First-principles data

gaseous ScOCl, name: chlorooxoscandium by ωB97M-V without VV10//ωB97X-D3(BJ) (remark: not checked against measurements) => electronic contribution to the mean static polarizability 6.81 Å3